Computed values

Within r2SCAN, SrSnZr2O6 [R3] is found to have a shear modulus (Hill average) of 35.29 GPa, a Young's modulus (Hill average) of 91.70 GPa, an elastic constant C11 of 186.2 GPa, an elastic constant C12 of 92.93 GPa and an elastic constant C13 of 47.20 GPa.
CaCuAs [P-6m2] was studied in PET-OMAD-S (machine-learned potential), where its shear modulus (Hill average) equals 39.44 GPa, its Young's modulus (Hill average) equals 98.60 GPa, its elastic constant C11 equals 159.0 GPa, its elastic constant C12 equals 53.40 GPa, its elastic constant C13 equals 26.60 GPa and its elastic constant C33 equals 91.13 GPa.
HfPdAu<sub>6</sub> [C2] was studied in MACE-MPA-0 (machine-learned potential), where its shear modulus (Hill average) equals 30.47 GPa, its Young's modulus (Hill average) equals 85.46 GPa, its highest zone-centre vibration of the computed cell equals 141.8 cm⁻¹, its energy relative to the C2/m order with 50% unlike pairs equals 5.548 meV/atom, its Poisson's ratio (Hill average) equals 0.402 and its longitudinal speed of sound in a polycrystal equals 3.303 km/s.
ordered In<sub>1.5</sub>Al<sub>1.5</sub>As<sub>2</sub>Bi [Cm] was studied in PET-OMAD-S (machine-learned potential), where its shear modulus (Hill average) equals 21.96 GPa, its Young's modulus (Hill average) equals 57.46 GPa, its Poisson's ratio (Hill average) equals 0.308, its longitudinal speed of sound in a polycrystal equals 3.763 km/s, its transverse speed of sound in a polycrystal equals 1.981 km/s and its elastic Debye temperature equals 216.5 K.
Within MACE-MPA-0 (machine-learned potential), Hf<sub>2</sub>ZrNi<sub>4</sub>As<sub>4</sub> [I-42m] is found to have a shear modulus (Hill average) of 60.89 GPa, a Young's modulus (Hill average) of 158.3 GPa, an elastic constant C11 of 208.7 GPa, an elastic constant C12 of 91.35 GPa, an elastic constant C13 of 91.76 GPa and an elastic constant C33 of 217.2 GPa.
NO<sub>2</sub> [P-1] (at 4.5 GPa) was studied in LDA, where its shear modulus (Hill average) equals 12.92 GPa, its Young's modulus (Hill average) equals 35.34 GPa and its Poisson's ratio (Hill average) equals 0.367.
Within PET-OMat-S (machine-learned potential), CoPtNi<sub>2</sub>Si<sub>4</sub> [I4mm] is found to have a shear modulus (Hill average) of 51.45 GPa, a Young's modulus (Hill average) of 138.9 GPa, an elastic constant C11 of 254.2 GPa, an elastic constant C12 of 137.1 GPa, an elastic constant C13 of 103.3 GPa and an elastic constant C33 of 207.6 GPa.
Within optB86b-vdW, ordered K<sub>0.5</sub>Na<sub>0.5</sub>AlGe [P4mm] is found to have a shear modulus (Hill average) of 10.26 GPa, a Young's modulus (Hill average) of 27.53 GPa, an elastic constant C11 of 50.94 GPa, an elastic constant C12 of 46.11 GPa, an elastic constant C13 of 15.50 GPa and an elastic constant C33 of 30.94 GPa.
Within SevenNet-l3i5 (machine-learned potential), LiOH [R3m] is found to have a shear modulus (Hill average) of 26.07 GPa, a Young's modulus (Hill average) of 65.68 GPa, an elastic constant C11 of 92.28 GPa, an elastic constant C12 of 36.21 GPa, an elastic constant C13 of 17.04 GPa and an elastic constant C33 of 87.21 GPa.
Zr<sub>5</sub>MoSi<sub>4</sub> [P4/m] was studied in PET-OMAD-S (machine-learned potential), where its shear modulus (Hill average) equals 85.15 GPa, its Young's modulus (Hill average) equals 212.0 GPa, its elastic constant C11 equals 254.1 GPa, its elastic constant C12 equals 87.96 GPa, its elastic constant C13 equals 92.45 GPa and its elastic constant C33 equals 199.9 GPa.
Within vdW-DF2, CsTlHg<sub>2</sub>Sb<sub>2</sub> [P-3m1] is found to have a shear modulus (Hill average) of 9.05 GPa, a Young's modulus (Hill average) of 23.26 GPa, an elastic constant C11 of 40.53 GPa, an elastic constant C12 of 19.83 GPa, an elastic constant C13 of 10.50 GPa and an elastic constant C33 of 18.00 GPa.
Within PBEsol, Fe<sub>5</sub>GaSi<sub>2</sub> [I4/mmm] is found to have a shear modulus (Hill average) of 144.6 GPa, a Young's modulus (Hill average) of 364.0 GPa, an elastic constant C11 of 398.8 GPa, an elastic constant C12 of 183.1 GPa, an elastic constant C13 of 174.6 GPa and an elastic constant C33 of 403.1 GPa.
TiFe<sub>4</sub>In [F-43m] was studied in PET-OMat-S (machine-learned potential), where its shear modulus (Hill average) equals 77.75 GPa, its Young's modulus (Hill average) equals 186.2 GPa, its elastic constant C11 equals 189.1 GPa, its elastic constant C12 equals 59.17 GPa, its elastic constant C44 equals 87.68 GPa and its Poisson's ratio (Hill average) equals 0.197.
LaMn<sub>2</sub>Sn<sub>2</sub> [I4/mmm] was studied in MACE-MPA-0 (machine-learned potential) (remark: not the ground state), where its shear modulus (Hill average) equals 31.65 GPa, its Young's modulus (Hill average) equals 82.10 GPa, its elastic constant C11 equals 88.26 GPa, its elastic constant C12 equals 50.65 GPa, its elastic constant C13 equals 54.72 GPa and its elastic constant C33 equals 116.0 GPa.
ordered Mg<sub>0.5</sub>Hg<sub>0.25</sub>Zn<sub>0.25</sub>S [R3m] was studied in MACE-MPA-0 (machine-learned potential), where its shear modulus (Hill average) equals 20.34 GPa, its Young's modulus (Hill average) equals 54.40 GPa, its elastic constant C11 equals 88.32 GPa, its elastic constant C12 equals 42.10 GPa, its elastic constant C13 equals 35.87 GPa and its elastic constant C33 equals 97.16 GPa.
Within PET-OMat-S (machine-learned potential), NaInSnF<sub>6</sub> [P312] is found to have a shear modulus (Hill average) of 7.77 GPa, a Young's modulus (Hill average) of 20.62 GPa, an elastic constant C11 of 38.90 GPa, an elastic constant C12 of 22.04 GPa, an elastic constant C13 of 13.38 GPa and an elastic constant C33 of 19.66 GPa.
Within PET-OMat-S (machine-learned potential), Rb2PbI4 [C2/m] is found to have a shear modulus (Hill average) of 5.06 GPa, a Young's modulus (Hill average) of 12.82 GPa, a Poisson's ratio (Hill average) of 0.268, a longitudinal speed of sound in a polycrystal of 1.913 km/s, a transverse speed of sound in a polycrystal of 1.078 km/s and an elastic Debye temperature of 98.06 K.
TiNi<sub>2</sub>Al<sub>5</sub> [P2/m] was studied in EAM (force field), where its shear modulus (Hill average) equals 38.81 GPa, its Young's modulus (Hill average) equals 100.4 GPa, its Poisson's ratio (Hill average) equals 0.293, its longitudinal speed of sound in a polycrystal equals 5.732 km/s, its transverse speed of sound in a polycrystal equals 3.102 km/s and its elastic Debye temperature equals 413.8 K.
Ba<sub>6</sub>NiZn [P-31c] was studied in PET-OMat-S (machine-learned potential), where its shear modulus (Hill average) equals 4.94 GPa, its Young's modulus (Hill average) equals 12.82 GPa, its elastic constant C11 equals 20.08 GPa, its elastic constant C12 equals 7.45 GPa, its elastic constant C13 equals 6.25 GPa and its elastic constant C33 equals 16.28 GPa.
Within LDA, Pb2HgSSe2 [Cmc21] is found to have a shear modulus (Hill average) of 23.03 GPa, a Young's modulus (Hill average) of 59.22 GPa, a Poisson's ratio (Hill average) of 0.286, a longitudinal speed of sound in a polycrystal of 2.996 km/s, a transverse speed of sound in a polycrystal of 1.641 km/s and an elastic Debye temperature of 183.8 K.
Within EAM (force field), TiNi5Cu10 [Cmmm] is found to have a shear modulus (Hill average) of 56.49 GPa, a Young's modulus (Hill average) of 146.1 GPa, a Poisson's ratio (Hill average) of 0.293, a longitudinal speed of sound in a polycrystal of 4.736 km/s, a transverse speed of sound in a polycrystal of 2.562 km/s and an elastic Debye temperature of 374.1 K.
Within MACE-MPA-0 (machine-learned potential), VFeCoGa [P4222] is found to have a shear modulus (Hill average) of 86.47 GPa, a Young's modulus (Hill average) of 226.1 GPa, a highest zone-centre vibration of the computed cell of 286.3 cm⁻¹, an energy relative to the F-43m order of -28.90 meV/atom, a Poisson's ratio (Hill average) of 0.307 and a longitudinal speed of sound in a polycrystal of 6.132 km/s.
Within MACE-MPA-0 (machine-learned potential), Mo<sub>4</sub>NiGaS<sub>8</sub> [F-43m] (on the lattice of Cr4NiGaS8) is found to have a shear modulus (Hill average) of 48.89 GPa, a Young's modulus (Hill average) of 129.2 GPa, an elastic constant C11 of 176.5 GPa, an elastic constant C12 of 93.01 GPa, an elastic constant C44 of 54.34 GPa and a Poisson's ratio (Hill average) of 0.322.
Within PET-OMat-S (machine-learned potential), CoNiB<sub>2</sub> [Amm2] is found to have a shear modulus (Hill average) of 119.9 GPa, a Young's modulus (Hill average) of 314.2 GPa, a Poisson's ratio (Hill average) of 0.310, a longitudinal speed of sound in a polycrystal of 7.718 km/s, a transverse speed of sound in a polycrystal of 4.052 km/s and an elastic Debye temperature of 677.0 K.